First-principles data

When cubic GeTe (Fm-3m, cubic) (temperature: 1200) is calculated with PET-MAD, by classical dynamics, the average linear CTE (300–1200 K, MD with a universal MLIP) is 25.6 10⁻⁶/K.